DFT results

Crystal, Case, Method, Remark, E_EA from the bulk CB edge on the high-vacuum-level side of the film [eV], "Electron affinity χ of the lower-E_vac face, referenced to the bulk conduction band minimum [eV]"
free-standing (100) slab of tetragonal (P42/nmc) Hf₀.₅Zr₀.₅O₂ with 8 cation layers, "top and bottom each with 1 extra O as peroxide per 37 Å² cell, alternating atomic layers of Hf and Zr, (hkl) in the 3.6 × 3.6 × 5.2 Å setting", r2SCAN+rVV10, not checked against measurements; it may have no barrier to the lower form; only metastable; the k-mesh can miss a band edge, 2.22, 2.19